DFT results

Na4La2TcReN8 in C2 | rVV10 | electron effective mass: 0.81 m_e